Calculated properties

We ran r2SCAN, from the elastic constants on xenotime YPO4 (space group I41/amd) and found that its longitudinal sound velocity v_l (polycrystalline average) is 7.46 km s⁻¹, its polycrystalline transverse sound velocity is 3.92 km s⁻¹ and its θ_D from the elastic constants C_ij is 555 K.

When SrC3Br (space group P21/m) is calculated with DFT (r2SCAN), the formation energy is -0.8 eV/atom.

When ordered AgGa0.5Al0.5Te2 (102) (space group I-42m) is calculated with DFT (r2SCAN), the ionisation energy is 5.4 eV.

We ran DFT (r2SCAN) on Zr2RuGe2 (space group C2/m) and found that its bulk modulus K is 156 GPa.

When MgPtAs6 (space group R-3) is calculated with DFT (r2SCAN), the cell volume per atom is 21 A^3/atom.

We ran DFT (r2SCAN) on CaV4O11 (space group C2/m) and found that its bulk modulus K is 29 GPa.

We ran DD-RSH-CAM with spin-orbit coupling on Tl3LaS3 (space group R-3) and found that its computed smallest vertical gap relative to the band gap E_g, both from DD-RSH-CAM is 0.12 eV.

When Li3Ti4O8 (space group P-4m2) is calculated with DFT (PBEsol), the formation energy is -2.8 eV/atom.